Simulation summary

LaAgSeSO8 (P3m1), +2.4% biaxial strain in the (0001) plane; PET-MAD-S 1.6 (machine-learned potential); E_strained − E_unstrained 5.224 meV/atom; average in-plane stress (σ_xx + σ_yy)/2 (tensile > 0) 2.121 GPa